First-principles data

At the HSE06 level, hexagonal zirconium(IV) carbide (space group P6/mmm) (on the lattice of ZrO) shows a density of electronic states g(E) within roughly 0.2 eV on either side of the Fermi level of 0.560 states/eV per atom. At the PET-MAD-S 1.6+D3(BJ) (machine-learned potential) level, tetragonal CdSiN2 (space group I-42d) (+2.4% biaxial strain in the (001) plane, other dimensions held) shows a strain energy per atom of 17.90 meV/atom and a mean biaxial stress (tension positive) of 9.732 GPa. According to GAM, rhombohedral ordered Mg0.25Cd0.5Zn0.25Te (space group R3m) has a bulk modulus of 30 GPa. According to HSE06, cubic MgNi3Sc4 (space group Im-3m) has an E_form of -0.3 eV/atom. At the PET-MAD-S 1.6+D3(BJ) (machine-learned potential) level, orthorhombic Zn3Se2O (space group Cmc21) shows a shear sound speed (polycrystalline) of 2.433 km s⁻¹ and a θD from the mean sound velocity of 309.8 K. According to r2SCAN+D3(BJ)+SOC, monoclinic ordered Sc0.375In0.375Ga0.25N (space group P2/m) (-2.4% biaxial strain in the (010) plane) has a strain energy per atom of 18.33 meV/atom and a mean biaxial stress (tension positive) of -11.22 GPa. At the HSE06+D3(BJ) level, trigonal ordered SnSe1.5Te0.5 (space group P3m1) shows a volume of 26 Å^3/atom. According to r2SCAN+SOC, TaWS4 (space group P-6m2) has a density of electronic states g(E) within roughly 0.2 eV on either side of the Fermi level of 0.359 states/eV per atom. At the GGA-PBEsol level, cubic HfNb3P4 (space group Pm-3m) shows an E_form of -0.8 eV/atom. At the MS-PBEl level, hexagonal NbIrCo (space group P63/mmc) (+2.4% uniaxial strain along [11-20]) shows a density of electronic states g(E) within roughly 0.2 eV on either side of the Fermi level of 0.747 states/eV per atom, a strain energy per atom of 8.675 meV/atom and a uniaxial stress σ (positive in tension) of 8.501 GPa. According to r2SCAN+SOC, rhombohedral Cs3Ag3Sb2 (space group R-3m) has a calculated energy band gap of 1.6 eV. According to r2SCAN+SOC, monoclinic Mg2TiPb (space group C2/m) has a volume of 20 Å^3/atom. At the HSE06 level, monoclinic Cu3In2ScO6 (space group C2/m) shows a calculated energy band gap of 2.4 eV. According to GGA-PBEsol, rhombohedral ordered Ba0.5Sr0.5Te (space group R-3m) (-1.5% uniaxial strain along [11-20]) has a static dielectric constant ε0 of 12. According to HSE06, Cs2K2ZnAs2 (space group R-3m) has a volume of 42 Å^3/atom. According to HSE06, orthorhombic BaIn2 (space group Imma) (-0.75% biaxial strain in the (001) plane) (remark: without LO-TO splitting) has a highest Γ-point phonon frequency of 143 1/cm.